Computed values

LDA predicts that MgZnSe2 in P3m1, no. 156 (under biaxial strain of -0.5% in the (0001) plane) has an effective mass of electrons of 0.13 m₀.
LDA predicts that NaInO2 in R-3m, no. 166 (uniaxial strain ∥ [0001]: +1%, transverse dimensions constant) has an effective mass of electrons of 0.28 m₀.
GLLB-SC predicts that InAl2BN4 in P-42m (-2% uniaxial strain along [001]) has an effective mass of electrons of 0.29 m₀.
TASK predicts that cubic double perovskite Pb2MgWO6 (lattice fixed to that of Ba2MgWO6) has an effective mass of electrons of 1.11 m₀.
GGA-PBEsol predicts that antifluorite Rb2Se in Fm-3m, no. 225 has an effective mass of electrons of 0.31 m₀.
RPBE predicts that CaF2 in Fm-3m (at 20 GPa) has an effective mass of electrons of 0.57 m₀.
GGA-PBEsol gives TiPdSn in F-43m, no. 216 (lattice fixed to that of HfPdSn) an effective mass of electrons of 0.92 m₀.
mBJ predicts that antifluorite Na2Se (pressurized to 0.5 GPa) has an effective mass of electrons of 0.38 m₀.
GLLB-SC gives GaAl3N4 in I-42m, no. 121 (-4.5% equibiaxial strain in (100), other strain components zero) (remark: doubtful) an effective mass of electrons of 0.41 m₀.
GGA-PBE predicts that NaI in Fm-3m, no. 225 has an effective mass of electrons of 0.27 m₀.
LDA predicts that InScN2 in P-4m2, no. 115 has an effective mass of electrons of 0.28 m₀.
rSCAN predicts that rock-salt BaTe in Fm-3m, no. 225 has an effective mass of electrons of 0.37 m₀.
PBE+SOC predicts that rutile SnO2 in P42/mnm, no. 136 (pressurized to 6 GPa) has an effective mass of electrons of 0.20 m₀. As measured, SnO2 (P42/mnm) at ambient pressure has an electron mass of 0.3 m_e (density-of-states).
GLLB-SC predicts that Tl2SiF6 in Fm-3m, no. 225 (lattice fixed to that of K2SiF6) has an effective mass of electrons of 0.52 m₀.
RPBE gives YPS4 in I-4, no. 82 (lattice fixed to that of InPS4) an effective mass of electrons of 5.48 m₀.
LDA gives CsRbH2 in P4/mmm, no. 123 an effective mass of electrons of 0.44 m₀.